Within DFT-LDA, AlN (wurtzite), Mg content 25% and Ta content 12.5% of cation sites ((0001) film, +2% biaxial strain, one Al30Mg12Ta6N48 SQS) (remark: the same calculation in r2SCAN+rVV10 missed its lab check) is found to have an in-plane optical dielectric constant (perpendicular to c) of 5.17 and an electronic dielectric constant along [0001] of 5.65. Within HSE06 hybrid DFT, AlN (wurtzite), Mg content 8.33% and Zr content 8.33% of cation sites (zero stress, one Al40Mg4Zr4N48 special quasirandom structure (SQS)) (remark: the same calculation in r2SCAN+rVV10 missed its lab check) is found to have an in-plane optical dielectric constant (perpendicular to c) of 4.44 and an electronic dielectric constant along [0001] of 4.66. Within r²SCAN+rVV10, wurtzite GaN with Mg on 8.33% of the cation sites and O on 8.33% of the anion sites (stress-free, one quasi-random Ga44Mg4N44O4 cell) (remark: this method missed its lab check) is found to have an in-plane optical dielectric constant (perpendicular to c) of 5.19 and an electronic dielectric constant along [0001] of 5.33. layer-ordered wurtzite GaN with Sc on 33.3% of cation sites, all in every second (0001) cation layer (no external stress, supercell composition Ga32Sc16N48) was studied in r²SCAN+rVV10 (remark: this method missed its lab check), where its in-plane optical dielectric constant (perpendicular to c) equals 5.88 and its electronic dielectric constant along [0001] equals 5.84. AlN (wurtzite), Ca content 12.5% and Sn content 12.5% of cation sites (zero stress, one Al36Ca6Sn6N48 special quasirandom structure (SQS)) was studied in GGA-PBEsol (remark: the same calculation in r2SCAN+rVV10 missed its lab check), where its in-plane optical dielectric constant (perpendicular to c) equals 5.22 and its electronic dielectric constant along [0001] equals 5.47. wurtzite GaN with B on 16.7% of the cation sites (stress-free, one quasi-random Ga40B8N48 cell) was studied in r²SCAN+rVV10 (remark: this method missed its lab check), where its in-plane optical dielectric constant (perpendicular to c) equals 5.35 and its electronic dielectric constant along [0001] equals 5.60. wurtzite AlN with Mg on 16.7% of the cation sites and Ti on 16.7% of the cation sites (stress-free, one quasi-random Al32Mg8Ti8N48 cell) was studied in GGA-PBEsol (remark: the same calculation in r2SCAN+rVV10 missed its lab check), where its in-plane optical dielectric constant (perpendicular to c) equals 5.41 and its electronic dielectric constant along [0001] equals 5.80. wurtzite-type ZnO with magnesium substituted on 58.3% of the cation sites (zero stress, one Mg28Zn20O48 special quasirandom structure (SQS)) was studied in GGA-PBEsol (remark: the same calculation in r2SCAN+rVV10 missed its lab check), where its in-plane optical dielectric constant (perpendicular to c) equals 3.61 and its electronic dielectric constant along [0001] equals 3.70. Within HSE06 hybrid DFT, wurtzite-type AlN with boron substituted on 25% of the cation sites (zero stress, one Al36B12N48 special quasirandom structure (SQS)) (remark: the same calculation in r2SCAN+rVV10 missed its lab check) is found to have an in-plane optical dielectric constant (perpendicular to c) of 4.31 and an electronic dielectric constant along [0001] of 4.48. wurtzite GaN with B on 16.7% of the cation sites ((0001) film at -1% biaxial strain, one quasi-random Ga40B8N48 cell) was studied in DFT-LDA (remark: the same calculation in r2SCAN+rVV10 missed its lab check), where its in-plane optical dielectric constant (perpendicular to c) equals 5.54 and its electronic dielectric constant along [0001] equals 5.90. GaN (wurtzite), Zn content 16.7% and Ti content 16.7% of cation sites ((0001) film, 0% biaxial strain, one Ga32Zn8Ti8N48 SQS) was studied in r2SCAN meta-GGA (remark: the same calculation in r2SCAN+rVV10 missed its lab check), where its in-plane optical dielectric constant (perpendicular to c) equals 6.14 and its electronic dielectric constant along [0001] equals 6.39. wurtzite AlN doped with Ge (12.5% of cation sites), charge-compensated by cation vacancies (4.17% of cation sites) (zero stress, one Al40Ge6N48 special quasirandom structure (SQS)) was studied in r²SCAN+rVV10 (remark: this method missed its lab check), where its in-plane optical dielectric constant (perpendicular to c) equals 4.35 and its electronic dielectric constant along [0001] equals 4.52. Within DFT-LDA, wurtzite-type GaN with lutetium substituted on 25% of the cation sites (zero stress, one Ga36Lu12N48 special quasirandom structure (SQS)) (remark: the same calculation in r2SCAN+rVV10 missed its lab check) is found to have an in-plane optical dielectric constant (perpendicular to c) of 6.12 and an electronic dielectric constant along [0001] of 6.27. Al0.67Sc0.33N (wurtzite), Zn content 4.17% and Ti content 4.17% of cation sites (zero stress, one Al28Sc16Ti2Zn2N48 special quasirandom structure (SQS)) was studied in GGA-PBEsol (remark: the same calculation in r2SCAN+rVV10 missed its lab check), where its in-plane optical dielectric constant (perpendicular to c) equals 5.67 and its electronic dielectric constant along [0001] equals 6.09. Within DFT-LDA, wurtzite-type Ga0.75Sc0.25N with lanthanum substituted on 16.7% of the cation sites (zero stress, one Ga28Sc12La8N48 special quasirandom structure (SQS)) (remark: the same calculation in r2SCAN+rVV10 missed its lab check) is found to have an in-plane optical dielectric constant (perpendicular to c) of 6.94 and an electronic dielectric constant along [0001] of 7.04. wurtzite-type AlN with gallium substituted on 8.33% of the cation sites (zero stress, one Al44Ga4N48 special quasirandom structure (SQS)) was studied in r²SCAN+rVV10 (remark: this method missed its lab check), where its in-plane optical dielectric constant (perpendicular to c) equals 4.28 and its electronic dielectric constant along [0001] equals 4.46. wurtzite GaN doped with Si (6.25% of cation sites), charge-compensated by cation vacancies (2.08% of cation sites) (zero stress, one Ga44Si3N48 special quasirandom structure (SQS)) was studied in HSE06 hybrid DFT (remark: the same calculation in r2SCAN+rVV10 missed its lab check), where its in-plane optical dielectric constant (perpendicular to c) equals 5.00 and its electronic dielectric constant along [0001] equals 5.14. wurtzite AlN with Zn on 8.33% of the cation sites and Ti on 8.33% of the cation sites ((0001) film at -2% biaxial strain, one quasi-random Al40Zn4Ti4N48 cell) was studied in r²SCAN+rVV10 (remark: this method missed its lab check), where its in-plane optical dielectric constant (perpendicular to c) equals 4.67 and its electronic dielectric constant along [0001] equals 5.09. GaN (wurtzite), Li content 2.08% and Ti content 4.17% of cation sites (zero stress, one Ga45Ti2LiN48 special quasirandom structure (SQS)) was studied in HSE06 hybrid DFT (remark: the same calculation in r2SCAN+rVV10 missed its lab check), where its in-plane optical dielectric constant (perpendicular to c) equals 5.20 and its electronic dielectric constant along [0001] equals 5.35. Within HSE06 hybrid DFT, wurtzite AlN:Mg,Zr (25 cation% Mg, 25 cation% Zr, dopants filling adjacent basal cation planes sequentially) (no external stress, supercell composition Al24Mg12Zr12N48) (remark: the same calculation in r2SCAN+rVV10 missed its lab check) is found to have an in-plane optical dielectric constant (perpendicular to c) of 5.04 and an electronic dielectric constant along [0001] of 5.02. Within DFT-LDA, wurtzite-type AlN with indium substituted on 33.3% of the cation sites ((0001) film, -2% biaxial strain, one Al32In16N48 SQS) (remark: the same calculation in r2SCAN+rVV10 missed its lab check) is found to have an in-plane optical dielectric constant (perpendicular to c) of 5.26 and an electronic dielectric constant along [0001] of 5.59. wurtzite-type GaN with gadolinium substituted on 16.7% of the cation sites ((0001) film, -1% biaxial strain, one Ga40Gd8N48 SQS) was studied in r²SCAN+rVV10 (remark: this method missed its lab check), where its in-plane optical dielectric constant (perpendicular to c) equals 5.84 and its electronic dielectric constant along [0001] equals 5.99. wurtzite-type AlN with boron substituted on 16.7% of the cation sites ((0001) film, 0% biaxial strain, one Al40B8N48 SQS) was studied in DFT-LDA (remark: the same calculation in r2SCAN+rVV10 missed its lab check), where its in-plane optical dielectric constant (perpendicular to c) equals 4.60 and its electronic dielectric constant along [0001] equals 4.80. wurtzite-type Al0.75Sc0.25N with lanthanum substituted on 8.33% of the cation sites ((0001) film, -3% biaxial strain, one Al32Sc12La4N48 SQS) was studied in DFT-LDA (remark: the same calculation in r2SCAN+rVV10 missed its lab check), where its in-plane optical dielectric constant (perpendicular to c) equals 5.77 and its electronic dielectric constant along [0001] equals 5.92. AlN (wurtzite), Mg content 25% and W content 8.33% of cation sites (zero stress, one Al32Mg12W4N48 special quasirandom structure (SQS)) was studied in r²SCAN+rVV10 (remark: this method missed its lab check), where its in-plane optical dielectric constant (perpendicular to c) equals 4.98 and its electronic dielectric constant along [0001] equals 5.22. AlN (wurtzite), Ga content 8.33% and Gd content 8.33% of cation sites (zero stress, one Al40Ga4Gd4N48 special quasirandom structure (SQS)) was studied in r2SCAN meta-GGA (remark: the same calculation in r2SCAN+rVV10 missed its lab check), where its in-plane optical dielectric constant (perpendicular to c) equals 4.63 and its electronic dielectric constant along [0001] equals 4.75. Within r2SCAN meta-GGA, wurtzite Al0.67Sc0.33N with Mg on 4.17% of the cation sites and Ti on 4.17% of the cation sites (stress-free, one quasi-random Al28Sc16Ti2Mg2N48 cell) (remark: the same calculation in r2SCAN+rVV10 missed its lab check) is found to have an in-plane optical dielectric constant (perpendicular to c) of 5.11 and an electronic dielectric constant along [0001] of 5.41. AlN (wurtzite), Mg content 33.3% and Ta content 16.7% of cation sites (zero stress, one Al24Mg16Ta8N48 special quasirandom structure (SQS)) was studied in r²SCAN+rVV10 (remark: this method missed its lab check), where its in-plane optical dielectric constant (perpendicular to c) equals 4.95 and its electronic dielectric constant along [0001] equals 5.39. Within r²SCAN+rVV10, wz-GaN alloyed with As at an anion fraction of 8.33% (no external stress, supercell composition Ga48N44As4) (remark: this method missed its lab check) is found to have an in-plane optical dielectric constant (perpendicular to c) of 6.01 and an electronic dielectric constant along [0001] of 6.36. AlN (wurtzite), Zn content 8.33% and Si content 8.33% of cation sites ((0001) film, -2% biaxial strain, one Al40Zn4Si4N48 SQS) was studied in GGA-PBEsol (remark: the same calculation in r2SCAN+rVV10 missed its lab check), where its in-plane optical dielectric constant (perpendicular to c) equals 4.65 and its electronic dielectric constant along [0001] equals 4.97. Within r2SCAN meta-GGA, wurtzite-type AlN with gadolinium substituted on 33.3% of the cation sites ((0001) film, +3% biaxial strain, one Al32Gd16N48 SQS) (remark: the same calculation in r2SCAN+rVV10 missed its lab check) is found to have an in-plane optical dielectric constant (perpendicular to c) of 5.42 and an electronic dielectric constant along [0001] of 5.47. Within DFT-LDA, wurtzite-type AlN with scandium substituted on 16.7% of the cation sites ((0001) film, -1% biaxial strain, one Al40Sc8N48 SQS) (remark: the same calculation in r2SCAN+rVV10 missed its lab check) is found to have an in-plane optical dielectric constant (perpendicular to c) of 4.90 and an electronic dielectric constant along [0001] of 5.15.